Computed values

Crystal; Case; Functional; Remark; Result
amorphous SiO2 surface bearing 4.1 OH groups per nm²; "reaction O-[C5H10F3Si]* + HfCl4 → O-HfCl3* + [C5H10F3Si]Cl at a full inhibitor layer of (dimethylamino)dimethyl(3,3,3-trifluoropropyl)silane (bound by SiMe2(C2H4CF3)(NMe2) + H* → SiC5H10F3* + C2H7N; 2.1 per nm²), less one molecule per cell,, at a gas pressure of 10 Pa, in a 1.45 nm² simulation cell"; transition-state theory on rev-vdW-DF2//r2SCAN+rVV10; "not checked against measurements; one patch of a glass that a learned potential made; the slab has a lower form; with estimated vibrations"; common logarithm of the forward reaction rate coefficient (per second, from the adsorbed state) at 250 °C 0.5
hydroxylated monoclinic HfO2(-111), with 2.3 terminal OH and 2.3 bridging OH per nm²; tricarbonyl(2,3-dimethylbutadiene)ruthenium adsorbed, 1.31 nm² cell; transition-state theory on HSE06-D3(BJ)//r2SCAN+rVV10; not checked against measurements; "Arrhenius activation energy of molecular desorption at 250 °C 1.01 eV; log10 of the molecular desorption rate constant in s⁻¹ at 150 °C 6.8; log10 of the molecular desorption rate constant in s⁻¹ at 250 °C 9.2; log10 of the molecular desorption rate constant in s⁻¹ at 350 °C 10.7; log10 of the molecular desorption rate constant in s⁻¹ at 450 °C 11.8"
W (110), bare; "reaction MoF6 → MoF6* (between the inhibitors) at a full inhibitor layer of ethanol (bound by EtOH → C2H5O* + ½ H2; 6.7 per nm²), 1.48 nm² surface unit cell"; optB88-vdW//r2SCAN+rVV10; "not checked against measurements; the top may be a constrained point on the way into the layer"; TS energy relative to separated reactants -0.98 eV
amorphous MoO3 with 4.1 OH/nm² (model of the native oxide on Mo); "reaction O-[C4H12NSi]* + Ru(EtCp)2 → O-Ru(EtCp)* + [C4H12NSi]EtCp (Ru(EtCp)2 = bis(ethylcyclopentadienyl)ruthenium) at a full inhibitor layer of bis(dimethylamino)dimethylsilane (bound by SiMe2(NMe2)2 + H* → SiC4H12N* + C2H7N; 2.0 per nm²), at a gas pressure of 10 Pa, in a 1.46 nm² simulation cell"; transition-state theory on rev-vdW-DF2//r2SCAN+rVV10; "not checked against measurements; a structure isn't fully relaxed; from a constrained structure, not a true saddle; one patch of a glass that a learned potential made; with estimated vibrations"; "lg(r_net / s⁻¹) per site, competing pathways excluded, T = 150 °C -30.6; lg(r_net / s⁻¹) per site, competing pathways excluded, T = 250 °C -24.9; lg(r_net / s⁻¹) per site, competing pathways excluded, T = 350 °C -21.0"
Ru (10-10), bare; RuO4 adsorbed, 0.92 nm² surface unit cell; transition-state theory on rev-vdW-DF2//r2SCAN+rVV10; "this method missed its lab check on desorption; a bond of the adsorbed molecule is much longer than in the gas; its electronic state is in doubt; r2SCAN+rVV10's magnetism here may be an artefact"; "Arrhenius activation energy of molecular desorption at 250 °C 7.08 eV; log10 of the molecular desorption rate constant in s⁻¹ at 150 °C -66.5; log10 of the molecular desorption rate constant in s⁻¹ at 250 °C -50.3; log10 of the molecular desorption rate constant in s⁻¹ at 350 °C -39.4; log10 of the molecular desorption rate constant in s⁻¹ at 450 °C -31.5"
bare Cu(111); "reaction 2 C3H4F3S* → (C3H4F3S)2 at a full inhibitor layer of CF3C2H4SH (bound by CF3C2H4SH → C3H4SF3* + ½ H2; 6.1 per nm²), 1.48 nm² cell"; rev-vdW-DF2//r2SCAN+rVV10; r2SCAN+rVV10 missed its lab check on layers' densities and losses; reaction energy including product desorption 1.48 eV
wurtzite CoO(0001) with 5.7 bridging OH per nm² (a model of cobalt's native oxide), carrying the product of MoO2Cl2 → MoO2Cl* + Cl*; H2 adsorbed, 1.40 nm² surface unit cell; HSE06-D3(BJ)//r2SCAN+rVV10; not checked against measurements; energy change on adsorption of the intact molecule (negative if bound) 0.15 eV
(110) face of silicon in which every outermost atom carries one hydrogen atom; RuO4 adsorbed, at a gas pressure of 10 Pa, in a 1.25 nm² simulation cell; transition-state theory on HSE06-D3(BJ)//r2SCAN+rVV10; "not checked against measurements; a lower, reacted state exists; an electron probably moves on adsorption"; lg θ_eq for molecular adsorption at 250 °C, with no reactions considered -8.2